{"formula": "a free-standing (101) film of 8 cation layers cut from polar orthorhombic (Pca21) ZrO2", "case": "polar axis c, with 3 × (O replaced by NH) on each face per 37 Å² cell", "xc": "r²SCAN on r²SCAN+rVV10 geometries", "remark": "not checked against measurements; it may have no barrier to the lower form; sensitive to the arrangement of H; only metastable", "E_vac at the face with positive polarisation charge referenced to E_vac at the face with negative polarisation charge [eV]": -1.55}
{"formula": "free-standing HfO2 slab (parent phase: polar orthorhombic Pca21, orientation: (101), cation layers: 8)", "case": "polar axis c, with 1 × (O replaced by 2 Cl) on each face per 36 Å² cell", "xc": "r²SCAN on r²SCAN+rVV10 geometries", "remark": "not checked against measurements; it may have no barrier to the lower form; only metastable", "E_vac at the face with positive polarisation charge referenced to E_vac at the face with negative polarisation charge [eV]": -2.07}